DFT results

[DD-PBE0 on HSE06 geometries] baddeleyite-type HfO2, In-Lu pair (In_Hf–Lu_Hf), charge -1, spin 1/2, about C1 symmetry, nucleus: Lu with 7 O at 2.15 to 2.30 Å, part of the defect, 2.23 Å from the atom with the most spin (remark: this charge is never the stable one; the isotropic part lacks core polarization): Fermi contact hyperfine coupling of ¹⁷⁵Lu = -33.1 MHz, anisotropic ¹⁷⁵Lu hyperfine constant b (A∥ = a + 2b) = 1.26 MHz